{"formula": "OsSeS", "sg": "Pmn21", "xc": "r²SCAN", "formation energy [eV per atom]": -0.35}
{"formula": "Ni21In14Sn5Sb2", "sg": "P6/mmm", "xc": "r²SCAN", "bulk modulus [GPa]": 120}
{"formula": "monoclinic Hg3SeS2(010) surface", "sg": "Cc", "xc": "r2SCAN+rVV10", "surface energy [J/m²]": 0.31}
{"formula": "tetragonal Li4Ag5CuCd4In8Ga2S24", "sg": "P-4", "xc": "r²SCAN", "net magnetic moment [μB per atom]": 0.00}
{"formula": "Hg3Ge17", "sg": "Fd-3m", "xc": "r2SCAN+rVV10", "net magnetic moment [μB per atom]": 0.00}
{"formula": "tetragonal KBiWMoO8", "sg": "I-4", "xc": "r2SCAN+rVV10", "calculated band gap [eV]": 3.36}
{"formula": "Co2Th3N5", "sg": "Immm", "case": "(001) surface", "xc": "r²SCAN", "remark": "on (001), next to N and Th", "barrier to splitting gaseous H2 in r2SCAN [eV]": 0.23, "barrier to splitting adsorbed H2 in r2SCAN [eV]": 0.31, "transition-state energy for splitting H2 in r2SCAN [eV]": 0.23, "energy of H2's fragments side by side in r2SCAN [eV]": -0.12}
{"formula": "cubic Eu3GaO", "sg": "Pm-3m", "xc": "r²SCAN", "bulk modulus [GPa]": 52}